orthorhombic Sc2PdPt2Zn (space group Ibam, orthorhombic) was studied in r2SCAN, where its NN Pt–Zn separation equals 2.62 Å, its NN Pd–Zn separation equals 2.69 Å and its NN Sc–Pt separation equals 2.69 Å.